Computed values

- Ba2CN2I2 (space group #12), neutral I_C center, periodic cell with 28 atoms: DD-r2SCANH theoretical HOMO-LUMO gap 3.004 eV, net spin magnetic moment per cell 1 μ_B, largest local spin magnetic moment μ_spin 0.333 μ_B
- MgCu2SiS4 (space group #31), Nb_Cu center, 1-in-8 replacement: PBEsol theoretical HOMO-LUMO gap 0.209 eV
- two-layer pseudowollastonite (CaSiO3) (space group C2/c), Sb substituting for Ca (site 2 of 2), 1 in 6: DD-r2SCANH theoretical HOMO-LUMO gap 3.846 eV, net spin magnetic moment per cell 1 μ_B, largest local spin magnetic moment μ_spin 0.174 μ_B
- Pb3Zr2TiO9 (space group #8), Bi_Zr center, 1-in-6 replacement: DD-RSH-CAM theoretical HOMO-LUMO gap 2.042 eV, net spin magnetic moment per cell 1 μ_B, largest local spin magnetic moment μ_spin 0.213 μ_B
- Cd2Hg3Zn2Te7 (space group #1), Ga_Hg center (site 3 of 3), 1-in-6 replacement: BEEF-vdW theoretical HOMO-LUMO gap 0.000 eV
- CdHg3ZnSe5 (space group #44): AM05 theoretical HOMO-LUMO gap 0.000 eV
- Cd2HgS2Te (space group #119), Bi_Te center, 1-in-5 replacement: HSE06 theoretical HOMO-LUMO gap 0.000 eV, largest local spin magnetic moment μ_spin 0.271 μ_B
- MgMoF6 (space group #12), O_F center (site 1 of 2), 1-in-24 replacement: PBE0 theoretical HOMO-LUMO gap 3.091 eV, net spin magnetic moment per cell 7 μ_B, largest local spin magnetic moment μ_spin 1.278 μ_B